Simulation summary

formula & symmetry & functional & shear modulus [GPa] & Young modulus [GPa] \\
\hline
Tm4S3 & R-3m & r2SCAN+D4 & 47 & 121 \\
HfCrSi & Pnma & PBEsol & 102 & 259 \\
GeSiS$_{3}$ & #14 & r2SCAN+rVV10 & 14 & 34 \\
Hf4ZrN5 & I4/m & r2SCAN & 161 & 405 \\
Ag$_{2}$MgGeS$_{4}$ & #121 & r2SCAN & 17 & 47 \\
ilmenite-type CuVO3 & R-3 & r2SCAN+U & 31 & 86 \\
Ca$_{2}$CdP$_{2}$ & #36 & r2SCAN & 34 & 84 \\
MnAs2S4 & C2/m & r2SCAN+rVV10 & 13 & 33 \\
Co$_{4}$GaGe$_{3}$ & #146 & r2SCAN & 92 & 234 \\
Ba$_{6}$PdAu$_{2}$ & #58 & r2SCAN & 8 & 20 \\
Ho$_{4}$BS$_{3}$ & #166 & r2SCAN & 58 & 145 \\
VS & P63/mmc & r2SCAN & 66 & 162 \\
BaV$_{4}$O$_{9}$ & #13 & r2SCAN+U & 53 & 132 \\
Ra$_{3}$Mo$_{2}$O$_{9}$ & #167 & r2SCAN & 28 & 74 \\
HfReSi & P-62m & r2SCAN & 148 & 366 \\
HfAg & P4/nmm & r2SCAN & 54 & 143 \\
LaSc$_{3}$Te$_{6}$ & #11 & r2SCAN+rVV10 & 26 & 68 \\
CsTmCdTe3 & Cmcm & r2SCAN+rVV10 & 15 & 37 \\
ScTe$_{2}$ & #71 & r2SCAN+U+rVV10 & 29 & 74 \\
NdGaSb2 & I-42d & r2SCAN+rVV10 & 38 & 97 \\
TbSF & P4/nmm & r2SCAN & 63 & 160 \\
Pt2Bi3Sb & P21 & r2SCAN & 40 & 107 \\
CrCoGe & P63/mmc & r2SCAN & 67 & 177 \\
CuInVO$_{5}$ & #14 & r2SCAN+U & 51 & 131 \\